Q: What does PET-OMAD-S (machine-learned potential) give for HfTiCN in R3m, rhombohedral?
A: The volume is 11 Å³ per atom.

Q: What does LDA give for RhMn3N in Pm-3m, cubic (under 3 GPa pressure)?
A: The volume is 10 Å³ per atom.

Q: What does PBEsol give for NbTiN2 in P4/mmm, tetragonal?
A: The volume is 10 Å³ per atom.

Q: What does SevenNet-l3i5 (machine-learned potential) give for ZrMoN2 in P-3m1?
A: The volume is 11 Å³ per atom.